amorphous Si3N4 with 4.3 NH2 and 4.3 NH per 100 Å² of surface, reaction HexSH → C6H13S* + H* (by S-H scission, opening one of the surface's Si-N bonds; HexSH = hexanethiol), 1.16 nm² surface unit cell, gas-phase pressure of 10 Pa | transition-state theory on ωB97M-V//r2SCAN+rVV10 (remark: r2SCAN+rVV10 missed its lab check on sticking probabilities; its edge-sharing tetrahedra may be unusually reactive; one patch of a glass that a learned potential made; the slab has a lower form; with estimated vibrations) | log10 of the forward rate constant from the adsorbed state (s⁻¹) at 250 °C 2.4
amorphous In-Ga-Zn-O (In:Ga:Zn = 1:3:6), O atom (bonded to 4 Zn; 3.62 Å from the defect) at an O vacancy (charge +2; the missing O was bonded to 1 Ga and 3 Zn; nearest metals Zn at 1.9 Å, Zn at 2.4 Å, Ga at 2.8 Å, Zn at 3.0 Å and Zn at 3.1 Å) | LAK on r2SCAN geometries (remark: such values missed their lab check; a learned potential made the glass) | C_Q(¹⁷O) 2.17 MHz
a-SiO2 with an OH site density of 4.1 sites/nm², reaction C2H5O* + H* → EtOH at a full inhibitor layer of ethanol (bound by EtOH + OH* → C2H5O* + H2O; 3.4 per nm²), in-plane cell area 1.45 nm² | transition-state theory on HSE06-D3(BJ)//r2SCAN+rVV10 (remark: r2SCAN+rVV10 missed its lab check on layers' densities and losses; a lower path may exist; one patch of a glass that a learned potential made; the products lie above the transition state; the slab has a lower form) | Arrhenius activation energy of the forward reaction at 250 °C 1.56 eV | log10 of the forward rate constant in s⁻¹ at 250 °C -2.4
amorphous indium-zinc oxide (1:3 In:Zn), O atom (of a hydroxyl; neighbours Zn at 1.97 Å (which has 4 O), Zn at 2.07 Å (4 O), Zn at 2.15 Å (4 O); H at 1.006 Å; 1.01 Å from the defect) at interstitial H (charge +1; as a hydroxyl; nearest metals Zn at 2.4 Å, Zn at 2.5 Å, Zn at 2.6 Å, In at 2.7 Å and Zn at 2.8 Å) | r2SCAN ΔSCF (remark: a learned potential made the glass; includes a lasting rearrangement of the glass; without the cell's charged background, about 0.2 eV higher per unit of positive charge) | O 1s core-level binding energy shift relative to the O average in the defect-free film 1.54 eV
clean TiN(100), reaction Ru(chd)(CO)3 → C9H7O3Ru* + H* (by C-H scission, on the surface's metal atoms; Ru(chd)(CO)3 = tricarbonyl(1,3-cyclohexadiene)ruthenium) at a full inhibitor layer of acetylacetone (enol) (bound by Hacac → C5H7O2* + ½ H2; 3.4 per nm²), less one molecule per cell,, 1.78 nm² surface unit cell, gas-phase pressure of 10 Pa | transition-state theory on r2SCAN+rVV10 (remark: not checked against measurements; from a constrained structure, not a true saddle; with estimated vibrations) | log10 γ (γ = reaction probability per collision) at 250 °C -19.3
amorphous indium-gallium oxide (1:5 In:Ga), O atom (bonded to 1 In and 2 Ga; to 1 In and 3 Ga without the defect; 2.78 Å from the defect) at an O vacancy (charge 0; the missing O was bonded to 2 In and 2 Ga; nearest metals In at 2.0 Å, In at 2.0 Å, Ga at 2.1 Å, Ga at 2.5 Å and Ga at 3.1 Å) | r2SCAN meta-GGA (remark: such values missed their lab check; a learned potential made the glass) | C_Q(¹⁷O) 4.02 MHz | quadrupole asymmetry parameter η 0.82
monoclinic hafnium dioxide, Ni_Hf, lowest-energy structure taken separately for each charge | r2SCAN meta-GGA (remark: the spin is unsure; not checked against measurements) | (−1/−2) defect level above the top of the valence band 1.20 eV | pressure coefficient of the (-1/-2) charge transition level with respect to the valence band edge 25 meV/GPa | pressure coefficient of EC − ε(-1/-2) -19 meV/GPa
amorphous InGaZnO4, H atom (neighbours Ga at 1.71 Å (which has 3 O), Ga at 1.75 Å (3 O); nearest O at 2.78 and 2.83 Å) at an O vacancy holding two H (charge +2; as one H on metal and a hydroxyl; the missing O was bonded to 2 Ga and 1 Zn; nearest metals Ga at 1.8 Å, Ga at 1.9 Å, Zn at 2.5 Å, Zn at 3.9 Å and Ga at 3.9 Å) | HSE06 on r2SCAN geometries (remark: such values missed their lab check, which had only other elements; a learned potential made the glass) | electric quadrupole coupling constant C_Q of the ²H nucleus 0.071 MHz | quadrupole asymmetry parameter η 0.24
Hf(MeCp)2Me(OMe) adsorbed on Si(100)-(2×1), with one Cl on each dimer atom, not dissociated, surface concentration 0.42E14 cm-2 | r2SCAN+rVV10 (remark: at best metastable, as a reacted form is lower in r2SCAN+rVV10) | smallest interatomic distance between non-bonded adsorbate H and surface Cl atoms 2.79 Å | largest change in hafnium-carbon bond length on adsorption 0.013 Å
the reaction NH3* → NH2* + H* on Mo(110) precovered with 8.9 Cl per nm², 1.12 nm² cell | rev-vdW-DF2 (remark: not checked against measurements; the layer rearranges into a higher form than its reference, and a lower one may exist) | reaction energy relative to isolated adsorbed species, without coadsorbate interactions 0.00 eV
a-Al2O3 with an OH site density of 7.2 sites/nm², reaction [C3H7O]* + Mo(CO)6 → [C3H7O]Mo(CO)5* + CO at a full inhibitor layer of isopropanol (bound by iPrOH + OH* → C3H7O* + H2O; 3.6 per nm²), less one molecule per cell,, in-plane cell area 1.11 nm² | rev-vdW-DF2//r2SCAN+rVV10 (remark: not checked against measurements; one patch of a glass that a learned potential made; the slab has a lower form) | ETS − E(separated reactants) 0.90 eV | transition-state energy relative to the adsorbed state 1.40 eV | ΔE_rxn (separated reactants → adsorbed products) 0.53 eV | reaction energy from the separated reactants to the separated products 0.54 eV
dinickel silicide (Ni2Si) [Pnma, orthorhombic] | RPBE//rev-vdW-DF2 (remark: not checked against measurements) | ΔGf(200 °C), harmonic approximation -0.527 eV per atom | ΔGf(300 °C), harmonic approximation -0.529 eV per atom | ΔGf(400 °C), harmonic approximation -0.530 eV per atom
MoO2FCl → MoO2Cl + F (gas phase) | B2GP-PLYP-D3(BJ)//ωB97X-D3(BJ) (remark: not checked against measurements) | BDE(0 K) 5.64 eV
amorphous In-Ga-Zn-O (In:Ga:Zn = 5:1:6), Ga atom (with a share of the trapped electrons; neighbours O at 1.81 and 1.87 Å; nearest metal In at 2.80 Å; 2.3 Å from the defect) at an O vacancy holding one H (charge -1; as H on metal; the missing O was bonded to 1 In, 1 Ga and 2 Zn; nearest metals Zn at 2.0 Å, In at 2.1 Å, Zn at 2.3 Å, Ga at 2.4 Å and Zn at 2.9 Å) | LAK ΔSCF on r2SCAN geometries (remark: not checked against measurements; a learned potential made the glass; it may ionize in a larger cell; metals trap two of the electrons, and in HSE06 such forms are almost never as stable as charge +1; without the cell's charged background, about 0.2 eV higher per unit of positive charge) | Ga 2p core-level binding energy shift relative to the Ga average in the defect-free film -0.23 eV
the fcc Rh(111) / 7 atomic planes of Ta-terminated rock-salt TaN(111) / fcc Cu(111) junction, listed from the bottom up, matched at 12:9:13 surface cells, strained by up to 1.2%, each crystal's close-packed rows turned from the last one's by 30° then 14° | DFT (PBEsol) (remark: the same calculation in r2SCAN missed its lab check; an idealized interface; a layer is distorted or partly rebuilt; a lower structure may exist) | ideal work of adhesion between the TaN layer and the rhodium below it 6.04 J m⁻² | W_adh (TaN/upper Cu) 4.31 J m⁻²
amorphous In-Ga-Zn oxide (In:Ga:Zn = 1:1:4), Ga atom (bonded to 4 O; 3.92 Å from the defect) at an O vacancy (charge 0; the missing O was bonded to 4 Zn; nearest metals Zn at 1.5 Å, Zn at 1.8 Å, Zn at 1.9 Å, Zn at 2.8 Å and Zn at 3.3 Å) | HSE06 on r2SCAN geometries (remark: such values missed their lab check; a learned potential made the glass) | ⁷¹Ga NMR quadrupolar coupling parameter C_Q -13.5 MHz
hydrogen interstitial (H_i) in amorphous Ga-Zn oxide with Ga:Zn = 1:1, model 3 (162 atoms/cell) | DD-PBE0 + transition-state theory with r2SCAN prefactors (remark: a learned potential made the glass; the activation energy is too high, to judge by measurements; the highest saddle's energy is only estimated) | diffusion activation energy of the defect (charge state +1, 100–400 °C) 1.37 eV | Arrhenius pre-exponential of the diffusivity as log10(D0 in cm²/s), q = +1, T = 100–400 °C -0.3
the reactant complex of the gas-phase reaction Ru(C2H5)Cp(CO) + HOSiH2OSiH2OH → RuH(OSiH2OSiH2OH)(C2H5)Cp(CO), singlet; second reactant: a molecular model of a pair of neighbouring silanols; surface modeled: silica | PBE0-D3(BJ)//ωB97X-D3(BJ) (remark: not checked against measurements) | H − H(separated reactants) at 298 K -46.5 kJ mol⁻¹
surface reaction CH3CC_ads → CH3C_ads + C_ads over Ir(111) | harmonic transition-state theory on rev-vdW-DF2 (remark: this method missed its lab check on barriers; the saddle has no imaginary mode on a rigid slab; the barrier may be too low, as DFT didn't follow the whole path) | log10 of the forward rate constant in s⁻¹ at 200 °C 5.7 | log10 of the forward rate constant in s⁻¹ at 300 °C 6.9 | log10 of the forward rate constant in s⁻¹ at 400 °C 7.8 | base-10 logarithm of the per-site reverse rate constant in s⁻¹ at 300 °C and unit coverages 0.6
HfI4 adsorbed at the bare (110) facet of RuAl, not dissociated, surface concentration 1.00E14 cm-2 | rev-vdW-DF2 (remark: the same calculation in r2SCAN+rVV10 missed its lab check; partly dissociated, with a bond stretched by over 18%) | electronic adsorption energy ΔE_ads, exothermic negative -4.83 eV
WSe2 monolayer supported on a polar α-In2Se3-like Ga2Se3 monolayer, commensurate 2×2/√3×√3 heterobilayer, twist angle 30°, strain applied to the polar layer, whose dipole points at WSe2 on its 4-fold coordinated face | optB86b-vdW (remark: not checked against measurements) | valence band offset (WSe2 VBM minus polar-layer VBM) -0.203 eV | top of the WSe2 valence band referred to the vacuum level under the polar layer -6.355 eV
B19 WIr, J ∥ [010] on (001), single crystal, Fuchs-Sondheimer-type diffuse surfaces with p = 0 | r2SCAN + a Boltzmann size-effect model (remark: not checked against measurements; its bulk resistivity comes from a calculation that missed its lab check) | resistivity at 295 K for a film thickness of 5 nm 16.3 uOhm cm | resistivity at 295 K for a film thickness of 10 nm 14.3 uOhm cm | resistivity at 295 K for a film thickness of 20 nm 13.0 uOhm cm
the reaction CH3C(C)CH2* → CH3C(C)CH* + H* on Al/Ni-terminated NiAl(110) | harmonic transition-state theory on RPBE//rev-vdW-DF2 | log10 of the forward rate constant in s⁻¹ at 200 °C 1.2 | log10 of the forward rate constant in s⁻¹ at 300 °C 3.3 | log10 of the forward rate constant in s⁻¹ at 400 °C 4.7 | base-10 logarithm of the per-site reverse rate constant in s⁻¹ at 300 °C and unit coverages 5.2
Br in place of one W atom in the top plane of the W(110) surface, Br relaxes off the site | BEEF-vdW on rescaled rev-vdW-DF2 geometries (remark: the same calculation in rev-vdW-DF2 missed its lab check on pure metals) | substitutional formation energy E_f (μ_Br from gaseous HBr minus 1/2 H2, μ_W from bulk solid W) -0.73 eV | energy of segregation from the corresponding site 4.4 Å deep to this site (negative if favorable) -5.98 eV